Computed values

rev-vdW-DF2 gives a bilayer of GaSe-type Ga2SSe (S-Ga-Ga-Se from the bottom) on SnS2 midway between AbC AbbA and AbC BccB stacking (anion positions in capital letters, lowest plane first, strained to remove the lattice mismatch) (remark: not checked against measurements; sensitive to the choice of valence shells) an energy relative to AbC AbbA stacking of 18.52 meV per unit cell and an interlayer gap Δz between the interfacial atomic planes of 3.154 Å. HSE06-D3(BJ) on r2SCAN+rVV10 geometries gives a single GaSe-type AlSe layer on a single HfSe₂ layer in parallel orientation and AbC BccB registry (anion positions in capital letters, lowest plane first, strained to remove the lattice mismatch) (remark: not checked against measurements; sensitive to the layer spacing, which this method didn't relax) an energy relative to AbC AbbA stacking of 19.43 meV per unit cell. r2SCAN+rVV10 predicts that a bilayer of GaSe-type GaInSe2 (Se-Ga-In-Se from the bottom) on ZrSe2 in AbC CaaC stacking (anion positions in capital letters, lowest plane first, strained to remove the lattice mismatch) (remark: not checked against measurements) has an energy relative to AbC AbbA stacking of 81.88 meV per unit cell, an interlayer gap Δz between the interfacial atomic planes of 3.809 Å and a ΔV (top vacuum − bottom vacuum) of -162.3 mV. r2SCAN+rVV10 gives a parallel bilayer of GaSe-type AlSe on SnS2 midway between AbC AbbA and AbC BccB stacking (anion positions in capital letters, lowest plane first, strained to remove the lattice mismatch) (remark: not checked against measurements) an energy relative to AbC AbbA stacking of 13.65 meV per unit cell, an interlayer gap Δz between the interfacial atomic planes of 3.323 Å and a ΔV (top vacuum − bottom vacuum) of 73.5 mV.